Calculations on a regular Si-Si bond with added F near the interface of SiO2 on Si(001) (0.2 Å into the amorphous SiO2 from interface 2) with HSE06 (remark: one site in one model; the passivant doesn't stay bonded at the defect; not checked against measurements) yield a binding energy E_B in the n-type limit (E_F at the Si CBM, reference: F interstitial 7.0 Å into the Si, positive means bound) of 1.32 eV.